First-principles data

crystal  space group  theory  calculated band gap [eV]
TaCs2OBr5  I4mm, no. 107  DFT-r2SCAN  2.29